{"formula": "Ga3AlSbAs3", "sg": "Pmm2", "xc": "DFT-PBEsol", "formation energy per atom [eV/atom]": -0.26}
{"formula": "cubic TaPt3", "sg": "Pm-3m", "xc": "BLYP", "formation energy per atom [eV/atom]": -0.51}
{"formula": "AuCaBi", "sg": "F-43m", "xc": "DFT-PBEsol", "formation energy per atom [eV/atom]": -0.74}
{"formula": "monoclinic InAl3Ga3P4Sb3", "sg": "Cm", "xc": "vdW-DF-C09", "remark": "doubtful: it includes the strain energy of another functional's geometry", "formation energy per atom [eV/atom]": -0.24}
{"formula": "monoclinic K3LuBr6", "sg": "C2/m", "xc": "DFT-PBEsol", "formation energy per atom [eV/atom]": -1.92}
{"formula": "orthorhombic Ba4SeSH4", "sg": "Cmmm", "xc": "optB88-vdW", "formation energy per atom [eV/atom]": -1.26}
{"formula": "rhombohedral WMoO4", "sg": "R3m", "xc": "rVV10", "formation energy per atom [eV/atom]": -2.01}
{"formula": "monoclinic Sr4ZnCdAs4", "sg": "Cm", "xc": "DFT-PBEsol", "formation energy per atom [eV/atom]": -0.96}
{"formula": "RuCu4", "sg": "R-3m", "xc": "MACE-MPA-0 (machine-learned potential)", "formation energy per atom [eV/atom]": 0.12}
{"formula": "tetragonal La4ZnIn", "sg": "P4/mmm", "xc": "MS0", "remark": "doubtful: it includes the strain energy of another functional's geometry", "formation energy per atom [eV/atom]": -0.28}
{"formula": "Ni2PtPd", "sg": "P4/mmm", "xc": "DFT-HSE06", "formation energy per atom [eV/atom]": -0.29}
{"formula": "Ba2Sr2Zn", "sg": "P4/mmm", "xc": "DFT-r2SCAN", "formation energy per atom [eV/atom]": -0.02}
{"formula": "rhombohedral Pt2Pb3Se2Te3", "sg": "R3m", "xc": "SG4", "formation energy per atom [eV/atom]": -0.27}
{"formula": "tetragonal Zn3S2Te", "sg": "I-4m2", "xc": "DFT-HSE06", "formation energy per atom [eV/atom]": -0.78}
{"formula": "tetragonal TiNb5W2Al4", "sg": "I4mm", "xc": "DFT-r2SCAN", "formation energy per atom [eV/atom]": -0.19}
{"formula": "rhombohedral TlCu2InCl6", "sg": "R-3", "xc": "DFT-PBEsol", "formation energy per atom [eV/atom]": -0.83}
{"formula": "Al2SnS", "sg": "I-42d", "xc": "DFT (LDA)", "formation energy per atom [eV/atom]": -0.37}
{"formula": "tetragonal Ba2SrCa", "sg": "P4mm", "xc": "r2SCAN+SOC", "formation energy per atom [eV/atom]": 0.02}
{"formula": "monoclinic BaSrZnTeO6", "sg": "Cm", "xc": "DFT-r2SCAN", "formation energy per atom [eV/atom]": -2.21}
{"formula": "orthorhombic Pd5Zn", "sg": "Cmmm", "xc": "DFT-r2SCAN", "formation energy per atom [eV/atom]": -0.25}
{"formula": "orthorhombic Ta2FeCoPt4", "sg": "Cmmm", "xc": "rMS-RPBEl", "remark": "doubtful: it includes the strain energy of another functional's geometry", "formation energy per atom [eV/atom]": -0.65}
{"formula": "rhombohedral RaNiBr6", "sg": "R-3m", "xc": "DFT-HSE06", "formation energy per atom [eV/atom]": -1.06}
{"formula": "tetragonal ZrCuAg", "sg": "P4/nmm", "xc": "DFT-PBEsol", "formation energy per atom [eV/atom]": -0.05}
{"formula": "orthorhombic Sc3Ni6ZnIn2", "sg": "Immm", "xc": "AM05", "remark": "doubtful: it includes the strain energy of another functional's geometry", "formation energy per atom [eV/atom]": -0.44}